Calculated properties

[DFT (r2SCAN)] tetragonal SrCaO₂ (110) surface (P4/mmm), d_slab = 17.4 Å: E_vac − E_VBM = 3.78 eV
[hybrid DFT (HSE06)] orthorhombic CoPSe (001) surface (Pbca), d_slab = 16.6 Å: E_vac − E_VBM = 5.38 eV
[r²SCAN+rVV10] orthorhombic ScOCl (Pmmn), free-standing 2D crystal, 1L: E_vac − E_VBM = 8.71 eV
[BEEF-vdW] SrGeF6 (R-3m), (11-20) surface, 10.7 Å film: E_vac − E_VBM = 9.70 eV
[vdW-DF3-opt1] Sr2Zn3O5 (Immm), (010) surface, 4.2 Å film: E_vac − E_VBM = 5.12 eV
[HISS] CaCl₂, (101) thin film, about 14 Å thick, with fluorine in place of the outermost chlorine: E_vac − E_VBM = 7.32 eV
[HSEsol] monoclinic MgBi₂O₄ (010) surface (C2/m), d_slab = 5.0 Å: E_vac − E_VBM = 5.67 eV
[v2-sregTM] ErSF (P4/nmm), (100) surface, 3.7 Å film (remark: not the ground state): E_vac − E_VBM = 6.31 eV
[DFT (r2SCAN)] monoclinic HfZr₂Se₂Te₄ (Cm), free-standing 2D crystal, 1L: E_vac − E_VBM = 4.93 eV
[DFT (r2SCAN)] tetragonal CdZnS₂ (100) surface (P-4m2), d_slab = 13.8 Å: E_vac − E_VBM = 6.20 eV
[r²SCAN+D3(BJ)] LiNbO3-type MgTiO₃ (11-20) surface, d_slab = 5.1 Å: E_vac − E_VBM = 6.99 eV
[DFT (r2SCAN)] Mn3PtS8 (R-3m), sheet, 1 layer: E_vac − E_VBM = 6.19 eV